Calculated properties

According to r2SCAN+rVV10, the 119Sn Mössbauer spectrum of Sn3TeSe6 [P21/m] has an average Mössbauer isomer shift (IS) referenced to CaSnO3 or SnO2 of 2.78 mm/s.
According to r2SCAN meta-GGA, the 119Sn Mössbauer resonance in Sn2InAg [R3m] has an average Mössbauer isomer shift (IS) referenced to CaSnO3 or SnO2 of 2.55 mm/s.
According to r2SCAN+rVV10, the 119Sn Mössbauer resonance in Sn5CdBr12 [C2/m] has an average Mössbauer isomer shift (IS) referenced to CaSnO3 or SnO2 of 4.27 mm/s.
According to r2SCAN meta-GGA, the 119Sn Mössbauer resonance in Sn4Pd3MgSr2 [P-4m2] has an average Mössbauer isomer shift (IS) referenced to CaSnO3 or SnO2 of 1.88 mm/s.
At the r2SCAN meta-GGA level, the 119Sn Mössbauer resonance in Sn3TiCa4Si4O20 [P-1] shows an average Mössbauer isomer shift (IS) referenced to CaSnO3 or SnO2 of -0.01 mm/s.
According to r2SCAN meta-GGA, the 119Sn Mössbauer spectrum of Y2CuSn6 [Cmmm] has an average Mössbauer isomer shift (IS) referenced to CaSnO3 or SnO2 of 2.17 mm/s.
According to r2SCAN meta-GGA, the 119Sn Mössbauer resonance in Sn4AuCo2 [R-3m] has an average Mössbauer isomer shift (IS) referenced to CaSnO3 or SnO2 of 1.82 mm/s.
According to r2SCAN meta-GGA, the 119Sn Mössbauer resonance in Sn23Rh6Y7 [P-3m1] has an average Mössbauer isomer shift (IS) referenced to CaSnO3 or SnO2 of 2.11 mm/s.
According to r2SCAN meta-GGA, the 119Sn Mössbauer resonance in Sn4Sr3 [Immm] has an average Mössbauer isomer shift (IS) referenced to CaSnO3 or SnO2 of 2.09 mm/s.
According to r2SCAN meta-GGA, the 119Sn Mössbauer spectrum of ErZnSn2 [P4/nmm] has an average Mössbauer isomer shift (IS) referenced to CaSnO3 or SnO2 of 2.12 mm/s.
At the r2SCAN meta-GGA level, the 119Sn Mössbauer spectrum of Ba3Sn5 [Fdd2] shows an average Mössbauer isomer shift (IS) referenced to CaSnO3 or SnO2 of 2.16 mm/s.
At the r2SCAN meta-GGA level, the 119Sn Mössbauer resonance in Sn4Ag3MgLa2 [P-4m2] shows an average Mössbauer isomer shift (IS) referenced to CaSnO3 or SnO2 of 1.92 mm/s.
At the r2SCAN meta-GGA level, the 119Sn Mössbauer resonance in Sn3AuSr2 [Fmmm] shows an average Mössbauer isomer shift (IS) referenced to CaSnO3 or SnO2 of 1.88 mm/s.
According to r2SCAN meta-GGA, the 119Sn Mössbauer resonance in Sn4Ga2Mn6Hf [P6/mmm] has an average Mössbauer isomer shift (IS) referenced to CaSnO3 or SnO2 of 1.96 mm/s.
According to r2SCAN meta-GGA, the 119Sn Mössbauer spectrum of Ba2Rh4Sn3Bi [P-4m2] has an average Mössbauer isomer shift (IS) referenced to CaSnO3 or SnO2 of 1.85 mm/s.
At the r2SCAN meta-GGA level, the 119Sn Mössbauer resonance in Sn3InIr4Sr2 [P-4m2] shows an average Mössbauer isomer shift (IS) referenced to CaSnO3 or SnO2 of 1.57 mm/s.
At the r2SCAN meta-GGA level, the 119Sn Mössbauer resonance in Sn2Zn2Eu [P21/m] shows an average Mössbauer isomer shift (IS) referenced to CaSnO3 or SnO2 of 1.99 mm/s.
At the r2SCAN meta-GGA level, the 119Sn Mössbauer resonance in Sn2AgLa [P4/nmm] shows an average Mössbauer isomer shift (IS) referenced to CaSnO3 or SnO2 of 2.23 mm/s.
At the r2SCAN meta-GGA level, the 119Sn Mössbauer resonance in Sn4RhNiLa2 [Amm2] shows an average Mössbauer isomer shift (IS) referenced to CaSnO3 or SnO2 of 1.79 mm/s.
According to r2SCAN meta-GGA, the 119Sn Mössbauer resonance in Sn4Pd4Sr3 [Immm] has an average Mössbauer isomer shift (IS) referenced to CaSnO3 or SnO2 of 1.87 mm/s.
At the r2SCAN meta-GGA level, the 119Sn Mössbauer spectrum of Sr3AgSn3 [C2/m] shows an average Mössbauer isomer shift (IS) referenced to CaSnO3 or SnO2 of 1.96 mm/s.
According to r2SCAN meta-GGA, the 119Sn Mössbauer resonance in Sn3Rh4CaSr2 [P-4m2] has an average Mössbauer isomer shift (IS) referenced to CaSnO3 or SnO2 of 1.73 mm/s.
At the r2SCAN meta-GGA level, the 119Sn Mössbauer resonance in Sn4Pd2Mn [R-3m] shows an average Mössbauer isomer shift (IS) referenced to CaSnO3 or SnO2 of 2.06 mm/s.
At the r2SCAN meta-GGA level, the 119Sn Mössbauer resonance in Sn8Ni3La4 [Pmm2] shows an average Mössbauer isomer shift (IS) referenced to CaSnO3 or SnO2 of 1.92 mm/s.